Computed values

Crystal	Space group	System	Functional	Electron affinity [eV]
Cs2KRhCl6	Fm-3m	(110) surface, 7.4 Å film	LDA	3.89